formula  symmetry  method  me* [m0]
YScO3  P63/mmc  GGA-PBE  0.93